{"compound": "Bi2Sn2Ni3", "space_group": "C2/m, No. 12", "method": "PBEsol", "electronic DOS in a window of about ±0.2 eV centered on the Fermi energy [states/eV per atom]": 0.471}
{"compound": "Ta2AsP (100)", "space_group": "Imm2, No. 44", "system": "8.4 Å slab", "method": "PBE", "electronic DOS in a window of about ±0.2 eV centered on the Fermi energy [states/eV per atom]": 0.550}